{"formula": "L10 NiFe", "sg": "P4/mmm", "case": "(101) surface, 4.1 Å film", "xc": "DFT (PBEsol)", "remark": "doubtful: it includes the strain energy of another functional's geometry", "surface energy γ [J/m^2]": 2.77}